r²SCAN+rVV10 run on amorphous Al₂O₃ with 7.2 OH per 100 Å² of surface, trimethylgallium adsorbed on a full inhibitor layer of (dimethylamino)trimethylsilane (bound by SiMe3(NMe2) + H* → SiC3H9* + C2H7N; 2.7 per nm²), less one molecule per cell,, A = 1.11 nm² per cell (remark: not checked against measurements; one patch of a glass that a learned potential made; the slab has a lower form) finished: energy of molecular adsorption, with negative values meaning bound = -1.28 eV
a collision-limit estimate on CCSD(T)//PBE0-D3(BJ) run on the gas-phase reaction W(vtms)(CO)5 → W(CO)5 + SiMe3(vinyl), vtms: vinyltrimethylsilane (remark: not checked against measurements) finished: log10 of an upper bound on the high-pressure rate constant in s⁻¹ at 200 °C = 3.2, log10 of an upper bound on the high-pressure rate constant in s⁻¹ at 300 °C = 6.1, log10 of an upper bound on the high-pressure rate constant in s⁻¹ at 400 °C = 8.1
HSE06 on r²SCAN geometries run on amorphous oxide of Ga and Zn in the atomic ratio 2:1, Ga atom (neighbours O at 1.82, 1.84 and 1.88 Å; nearest metal Ga at 2.74 Å; 1.58 Å from the defect) with the most spin in its sphere at an O vacancy (charge +1; the missing O was bonded to 3 Ga; nearest metals Ga at 1.6 Å, Ga at 1.9 Å, Ga at 2.1 Å, Zn at 3.2 Å and Ga at 3.2 Å) (remark: not checked against measurements; a learned potential made the glass; this method's Ga and In couplings were 30 to 70% too small in two measured radicals; the isotropic part lacks core polarization; this form is never the stable one in HSE06) finished: isotropic ⁶⁹Ga hyperfine interaction A_iso = 1358 MHz, principal value of A(⁶⁹Ga) with the smallest magnitude = 1299 MHz, intermediate-magnitude principal component of the gallium-69 hyperfine interaction = 1303 MHz, ⁶⁹Ga hyperfine principal value (largest in magnitude) = 1472 MHz
ωB97M-V//ωB97X-D3(BJ) run on e + Sb(OH)₂ → OH + Sb(OH)+ + 2e (dissociative ionization, gas phase) (remark: not checked against measurements) finished: 0 K thermochemical limit for the reaction = 11.33 eV
transition-state theory on rev-vdW-DF2//r²SCAN+rVV10 run on clean Ru(0001), reaction Ru(EtCp)2 → C14H17Ru* + H* (by C-H scission; Ru(EtCp)2 = bis(ethylcyclopentadienyl)ruthenium) at a full inhibitor layer of trimethoxy(propyl)silane (bound by Si(nPr)(OMe)3 → SiC6H15O3* + ½ H2; 1.9 per nm²), less one molecule per cell,, cell footprint 1.57 nm², gas pressure set to 10 Pa (remark: not checked against measurements; with estimated vibrations) finished: Arrhenius activation energy of the reaction from the adsorbed state at 250 °C = 0.04 eV, common logarithm of the forward reaction rate coefficient (per second, from the adsorbed state) at 250 °C = 12.7, log kb (base 10, backward reaction, s⁻¹) at 250 °C = 7.0, log10 of the reaction probability at 250 °C = 0.0
LDA run on tetragonal (P42/nmc) ZrO2 with Yb on 6.25% of the cation sites and compensating vacancies on 1.56% of the O sites, stress-free, one quasi-random Zr30Yb2O63 cell (remark: not checked against measurements) finished: average high-frequency dielectric constant ε∞ = 5.52
HSE06 (partly with r²SCAN force constants) + T-matrix and Boltzmann transport run on cubic BAs (#216), Zn at an interstitial site (Znᵢ), defect charge +2, concentration 1e20 cm⁻³, carrier-phonon scattering not included (remark: the same calculation in r2SCAN missed its lab check on dopants that give free carriers) finished: relative decrease in lattice thermal conductivity κL at 300 K = 92 %, increase in thermal resistivity at 300 K = 6.7 m K/kW
r²SCAN run on Σ3 (112)[1-10] symmetric tilt grain boundary in rock-salt TiN finished: nearest-neighbor N-N distance (shortest) = 2.40 Å, shortest N-Ti contact = 1.99 Å, nearest-neighbor Ti-Ti distance (shortest) = 2.50 Å
ωB97M-V//r²SCAN+rVV10 run on amorphous HfO₂ with 6.7 OH per 100 Å² of surface, inhibitor layer of pinacolborane (bound by HBpin + H* → BC6H12O2* + H2), A = 1.19 nm² per cell (remark: r2SCAN+rVV10 missed its lab check on layers' densities and losses; one patch of a glass that a learned potential made; sensitive to the site) finished: mean reaction energy of the molecules added between 0 and 0.8 per nm² = -1.90 eV, mean reaction energy of the molecules added between 0.8 and 1.7 per nm² = -1.62 eV, mean reaction energy of the molecules added between 1.7 and 2.5 per nm² = -1.54 eV
ωB97X-D3(BJ) run on gaseous WCl5(NHMe2)⁻, triplet, anion of: pentachloro(dimethylamine)tungsten finished: max. bond angle Cl-W-N = 173 deg
LAK on r²SCAN geometries run on Ga₂O₃ in the amorphous phase, Ga atom (bonded to 4 O at 1.83 to 1.87 Å) (the highest in coupling of 3 such), pristine, quenched model 4 (remark: such values missed their lab check; a learned potential made the glass) finished: C_Q (e²qQ/h) of ⁷¹Ga = 31.0 MHz
transition-state theory on HSE06-D3(BJ)//r²SCAN+rVV10 with a CCSD(T) cluster correction run on α-quartz SiO₂(0001) with a surface F density of 9.7 nm⁻², etch step (*O)2SiF2 + COF2(g) → (*O)SiF3 + *OCOF (COF2 breaking the Si-O back bond), simulation cell of 1.44 nm² (remark: r2SCAN+rVV10 missed its lab check on barriers) finished: log10 of the rate of passage through the TS in s⁻¹ per free site from the gas-phase reactant at 1 Torr and 25 °C = -39.9, log10 of the rate of passage through the TS in s⁻¹ per free site from the gas-phase reactant at 1 Torr and 250 °C = -22.7, log10 of the rate of passage through the TS in s⁻¹ per free site from the gas-phase reactant at 1 Torr and 600 °C = -13.3, log₁₀[k(25 °C)/s⁻¹] for reaction from the adsorbed complex = -32.3, log₁₀[k(250 °C)/s⁻¹] for reaction from the adsorbed complex = -14.0